Computed values

1. GaCaBaGe (space group Amm2, No. 38): DFT-r2SCAN 4s orbital population per Ge atom (occupied states) 1.5, occupied Ge 4s band center relative to the Fermi level -7.87 eV, 4p orbital population per Ge atom (occupied states) 3.6, occupied Ge 4p band center relative to the Fermi level -1.76 eV
2. Be4Si2O9H2 (space group Cmc2_1, No. 36): DFT-r2SCAN 1s orbital population per H atom (occupied states) 0.3, centroid of the occupied H 1s PDOS (E_VBM = 0) -5.21 eV, 3p orbital population per Si atom (occupied states) 0.9, centroid of the occupied Si 3p PDOS (E_VBM = 0) -4.25 eV, 2p orbital population per O atom (occupied states) 5.1, centroid of the occupied O 2p PDOS (E_VBM = 0) -2.69 eV
3. Cs3OsH7 (space group Fmm2): DFT-r2SCAN 5p orbital population per Cs atom (occupied states) 6.0, centroid of the occupied Cs 5p PDOS (E_VBM = 0) -9.30 eV, 5d orbital population per Os atom (occupied states) 7.3, centroid of the occupied Os 5d PDOS (E_VBM = 0) -1.76 eV, 1s orbital population per H atom (occupied states) 1.3, centroid of the occupied H 1s PDOS (E_VBM = 0) -3.20 eV
4. Sc3PdGaAl2Ge2 (space group Amm2): DFT-r2SCAN 4p orbital population per Ga atom (occupied states) 2.4, occupied Ga 4p band center relative to the Fermi level -3.90 eV, 3p orbital population per Al atom (occupied states) 2.3, occupied Al 3p band center relative to the Fermi level -4.06 eV, 4s orbital population per Ge atom (occupied states) 1.3, occupied Ge 4s band center relative to the Fermi level -9.52 eV
5. LaVON (space group P4/nmm): DFT-r2SCAN 2p orbital population per O atom (occupied states) 4.6, occupied O 2p band center relative to the Fermi level -5.08 eV, 2p orbital population per N atom (occupied states) 4.1, occupied N 2p band center relative to the Fermi level -5.33 eV
6. beta-ZnPd (space group P4/mmm, No. 123): DFT-r2SCAN 4d orbital population per Pd atom (occupied states) 9.6, occupied Pd 4d band center relative to the Fermi level -3.39 eV, 3d orbital population per Zn atom (occupied states) 10, occupied Zn 3d band center relative to the Fermi level -7.56 eV
7. CoCr (space group Cm, No. 8): DFT-r2SCAN 3d orbital population per Cr atom (occupied states) 5.2, occupied Cr 3d band center relative to the Fermi level -2.14 eV, 3d orbital population per Co atom (occupied states) 7.7, occupied Co 3d band center relative to the Fermi level -2.73 eV
8. ZrMn2Na3Se6 (space group C2/m, No. 12): DFT-r2SCAN 3d orbital population per Mn atom (occupied states) 5.3, occupied Mn 3d band center relative to the Fermi level -3.23 eV, 4d orbital population per Zr atom (occupied states) 2.6, 4p orbital population per Se atom (occupied states) 4.9, occupied Se 4p band center relative to the Fermi level -2.67 eV